DFT results

a pair of neutral I and Hf atoms in vacuum (lowest electronic state found, relative to the separate atoms) was studied in scalar-relativistic LDA (remark: not checked against measurements; lacks spin-orbit coupling, which matters here), where its E$_{int}$ at R = 1.1 Å equals 191.6 eV, its E$_{int}$ at R = 1.2 Å equals 126.8 eV, its E$_{int}$ at R = 1.3 Å equals 84.87 eV, its E$_{int}$ at R = 1.4 Å equals 57.06 eV, its E$_{int}$ at R = 1.5 Å equals 37.93 eV and its E$_{int}$ at R = 1.6 Å equals 24.50 eV.
The reaction SiH2Cl* → SiHCl* + H* (decomposition of an adsorbed fragment; the group's H moves to a surface Si atom that is three or more bonds from its site, and its Si atom bonds to a surface Si atom that is two bonds from its site) at the two atoms of one dimer (Si-SiH2Cl and Si-Cl) on otherwise uncovered Si(001)-2×1 surface, one C atom buried just below the reacting site (2.36 nm² cell) was studied in transition-state theory on r2SCAN+rVV10 (remark: this method missed its lab check on barriers), where its base-10 logarithm of the barrier-crossing rate constant in s⁻¹ at 400 °C equals 5.7, its base-10 logarithm of the barrier-crossing rate constant in s⁻¹ at 600 °C equals 7.3, its base-10 logarithm of the barrier-crossing rate constant in s⁻¹ at 800 °C equals 8.3 and its base-10 logarithm of the barrier-crossing rate constant in s⁻¹ at 1000 °C equals 9.0.
NiZrP$_{2}$ (space group P4/nmm) (r2SCAN structure) was studied in PBEsol + Boltzmann transport with a constant mean free path (remark: not checked against measurements), where its transverse orbital magnetoresistance Δρ/ρ at Bλ = 100 T nm (averaged over three axes) equals 2.8 %, its transverse orbital magnetoresistance Δρ/ρ at Bλ = 1000 T nm (averaged over three axes) equals 78 %, its longitudinal Lorentz-force magnetoresistance Δρ/ρ$_{0}$ (three-axis mean, B × mean free path = 100 T nm) equals 1.7 % and its longitudinal Lorentz-force magnetoresistance Δρ/ρ$_{0}$ (three-axis mean, B × mean free path = 1000 T nm) equals 20 %.
interstitial O in amorphous In-Ga-Zn oxide (In:Ga:Zn = 10:1:1) (charge 0, as a peroxide ion, with O bonded to In at 2.28 Å, In at 2.28 Å, and O bonded to Ga at 1.92 Å, In at 2.23 Å, In at 2.60 Å) was studied in r2SCAN meta-GGA (remark: a learned potential made the glass), where its r(O–O) equals 1.516 Å, its largest harmonic vibrational wavenumber with only the defect atoms free to move equals 845 1/cm and its average Bader charge of those O atoms equals -0.73 e.
Ca-doped, O-deficient Pca2_1 Hf$_{0.5}$Zr$_{0.5}$O$_{2}$ with Ca on 3.12% of cation sites and O vacancies on 1.56% (charge-compensating) plus 1.56% (uncompensated) of the O sites (stress-free, one quasi-random Zr16Hf15CaO62 cell) was studied in r2SCAN+rVV10, where its effective coordination number of Ca equals 6.1, its mean bond length of calcium atoms equals 2.305 Å, its effective coordination number of Hf equals 6.7, its mean bond length of hafnium atoms equals 2.127 Å, its effective coordination number of Zr equals 6.4 and its mean bond length of zirconium atoms equals 2.143 Å.
Within rev-vdW-DF2, SiI adsorbed on Si-terminated ZrSi2(021) (axes c < a < b) (remark: some starts fell apart, so it may be short-lived) is found to have an adsorbate net charge from Bader charge analysis of -0.30 e, a work function change upon adsorption at one adsorbate per 0.92 nm² of 0.09 eV and a top harmonic vibrational frequency of the adsorbed species of 370 1/cm.
[FeI(H$_{2}$O)$_{5}$]²⁺ in aqueous solution (octahedral, sextet) was studied in ωB97M-V/SMD//B3LYP-D4 with no outer waters, where its Wiberg index for the iron–iodine bond equals 0.74, its Fe–O$_{w}$ Wiberg bond index (min) equals 0.16 and its max. WBI(Fe–OH2) equals 0.24.
Within PBEsol on r2SCAN+rVV10 geometries, ferroelectric orthorhombic (Pca2_1) Hf$_{0.5}$Zr$_{0.5}$O$_{2}$(001) sandwiched between short-circuited Si-terminated CoSi$_{2}$(001) electrodes (6 cation planes thick, ordered alloy, fluorite-type CoSi2 strained to fit the film, abrupt single-domain model, polarization counted from cubic fluorite) (remark: not checked against measurements; the electrode is strained by up to 5.1%; the film is so thin that its interfaces distort its middle) is found to have an electric field across the film thickness (negative when opposing the polarisation) of -0.5 MV/cm.
butanal adsorbed on Ru(0001), with a quarter layer of O in hcp hollows (2×2) (coverage 0.99 per nm², intact) was studied in r2SCAN+rVV10, where its min. d(O–Ru), adsorbate O to surface Ru equals 2.13 Å, its min. d(C–Ru), adsorbate C to surface Ru equals 2.14 Å, its min. d(H–Ru), adsorbate H to surface Ru equals 1.93 Å, its maximum adsorption-induced C–O bond length change equals 0.195 Å, its maximum adsorption-induced C–H bond length change equals 0.046 Å and its maximum change in C–C bond length upon adsorption equals 0.019 Å.
Within HSE06 hybrid DFT, Te on O's site in monoclinic ZrO2 (space group P21/c) (in its lowest form at each charge) (remark: the supercell may bias an open shell's anisotropy; not checked against measurements) is found to have a dE_f/dε_∥ ((001) biaxial strain, tension positive, charge state -1, E$_{F}$ = E$_{VBM}$) of -495 meV/% and a dE_f/dε (uniaxial stress ∥ [100], tensile ε > 0, q = -1, E$_{F}$ = E$_{VBM}$) of -111 meV/%.
Within r2SCAN meta-GGA, a Ga atom (bonded to 4 O; 3.18 Å from the defect) at interstitial H (charge -1; as H on metal; nearest metals Ga at 1.5 Å, Ga at 3.2 Å and In at 4.0 Å) in reduced-density amorphous InGaZnO$_{4}$ (ρ = 4.75 g cm⁻³) (remark: such values missed their lab check; a learned potential made the glass; usually not the lowest form at this charge) is found to have a ⁷¹Ga C_Q of -14.3 MHz and a quadrupolar asymmetry parameter η$_{Q}$ of 0.50.
Ta at the Si position in beta-trisilicon tetranitride (net spin 1 μB at charge 0 and 0 μB at charge -1) was studied in HSE06 hybrid DFT (remark: the spin is unsure; a lower electronic state was found; such energies were too low in their lab check), where its classical (Franck-Condon) emission energy for radiative electron capture at charge 0 equals 0.51 eV, its optical ionization energy (vertical) for electron detrapping from charge -1 equals 2.71 eV, its vertical luminescence energy for valence-band hole capture, initial defect charge -1 equals 3.06 eV and its E$_{abs}$ for hole photoemission to the valence band from q = 0 (vertical) equals 5.26 eV.